At the GGA-PBEsol level, YScAl3N5 [Imm2] (remark: doubtful: the cell and its end members may not have kept one structure) shows an YSc4N5–YAl4N5 mixing energy (Immm endmembers as reference) of 71.58 meV per atom.